Hf4Cu4Ge2Si2Bi3Sb (No. 42); r²SCAN; mean bond length at the Bi site for 8-fold coordination: 2.858 angstrom